Calculated properties

tetragonal Ba2SnTiO6 in #99, initial structure: Pm by r²SCAN → formation energy per atom -3.0 eV per atom
hexagonal ordered Ta0.5Nb0.5N in #174 by GGA-PBE → formation energy per atom -1.2 eV per atom
rhombohedral MnCo3PbSn3 in #146 by optB88-vdW (remark: doubtful: it includes the strain energy of another functional's geometry) → formation energy per atom 0.3 eV per atom
tetragonal CuHgI4 in #115 by PBE+D3(BJ) → formation energy per atom -0.5 eV per atom
orthorhombic BC2P in #17, -2.4% axial strain in the [100] direction by SevenNet-0 (machine-learned potential) (remark: doubtful: it relaxed to a cell whose proportions differ from the given one's by over 8%) → strain energy Es 3.792 meV atom⁻¹, axial stress under uniaxial loading (tensile positive) -6.104 GPa
tetragonal CsKHCl in #99, -1.2% axial strain in the [001] direction by r²SCAN → directional harmonic mean hole mass ⟨1/mh*⟩⁻¹ 1.125 m₀
rhombohedral LaAgO2 in #166 by r²SCAN (remark: doubtful) → directional harmonic mean hole mass ⟨1/mh*⟩⁻¹ 3.064 m₀
monoclinic ordered Si0.75Ge0.25O2 in #5 by r²SCAN → electron band mass 0.58 m₀
Al4BiAs2Sb in R3m by LDA → atomic volume 26 Å³/atom
orthorhombic ZrNBr in #59 by rVV10 → calculated VBM–CBM gap 1.8 eV
ordered CrICl0.5Br1.5, 2D sheet, strained -0.5% along both in-plane axes by SCAN → magnetic moment per atom 0.8 μB per atom
tetragonal KHF2, +0.75% axial strain in the [110] direction by HSE06+D3(BJ) → calculated lowest direct band-gap energy E_dir 9.351 eV
tetragonal Ba2BiTaO6 in #123 by SevenNet-l3i5 (machine-learned potential) → formation energy per atom -2.4 eV per atom
tetragonal GeSc2Se2Te2 in #119, biaxial ε∥ = -1.2%, (001) plane by GGA-PBE → directional harmonic mean hole mass ⟨1/mh*⟩⁻¹ 0.231 m₀, strain energy Es 3.454 meV atom⁻¹, half-trace of the in-plane stress tensor (compression negative) -1.741 GPa
NbWMo in Fmm2, +3.6% biaxial strain in the (001) plane, other dimensions held by optB88-vdW → density of states within about 0.2 eV of the Fermi energy 0.527 states/eV per atom, ⟨vF⟩ 7.491 10⁵ m/s
PbMgSe2 in P-6m2 by LDA (remark: doubtful) → density of states within about 0.2 eV of the Fermi energy 0.306 states/eV per atom
hexagonal close-packed Ta by PET-OMat-S (machine-learned potential) → ΔE vs. BCC 269.6 meV atom⁻¹
orthorhombic ordered AlP0.25As0.5Sb0.25 in #25, -0.5% axial strain in the [001] direction by GGA-PBEsol → atomic volume 24 Å³/atom
tetragonal ZnGeSi2N4 in #82 by LDA → formation energy per atom -0.7 eV per atom
layered double perovskite BaLaCo2O6 by AM05 → calculated VBM–CBM gap 0.0 eV
rhombohedral Bi2RuFeO6 in #146 by vdW-DF-cx → magnetic moment per atom 0.4 μB per atom
orthorhombic MgHf2O5 in #63 by GGA-PBEsol → atomic volume 13 Å³/atom
trigonal HgSnSe3 in #156, +2.4% axial strain in the [11-20] direction by PBE+D3(BJ) → average transverse strain -0.759 %
PbF4, 2D sheet by r2SCAN+SOC → minimum optical phonon frequency ω_min at the Γ point (imaginary modes negative) 88.18 cm^-1
trigonal Cu2HgSiO4 in #164 by HSE → calculated VBM–CBM gap 0.0 eV
trigonal SnBrI in #156 by HSE06@PBE → calculated lowest direct band-gap energy E_dir 2.540 eV
cubic ordered FeHg0.5Cd0.5 in #225 by AM05 (remark: not the ground state) → magnetic moment per atom 0.0 μB per atom
In2PI in R3m, at 2 GPa by PBE+D3(BJ) → electron band mass 0.35 m₀
tetragonal NaSr2SiI in #99, -1% axial strain in the [001] direction by GGA-PBEsol → calculated VBM–CBM gap 0.0 eV
HfTiN2Cl2 in Pmm2 by PBE+D3(BJ) → minimum optical phonon frequency ω_min at the Γ point (imaginary modes negative) 86.47 cm^-1
4H-SiC in #186, uniaxial [11-20] strain of +2%, laterally clamped by GFN1-xTB (tight binding) → minimum optical phonon frequency ω_min at the Γ point (imaginary modes negative) 167.8 cm^-1
trigonal ScInAlN3 in #156, [1-100], [0001] shear strain component = +5.4% by GGA-PBE → calculated VBM–CBM gap 0.9 eV